MnZn(110) surface (#221), 8.3-Å-thick slab / GGA-PBEsol / surface energy: 1.9 J/m²
SeS$_2$ (selenium disulfide) (#5) / DFT-LDA / volume: 21 Å³ per atom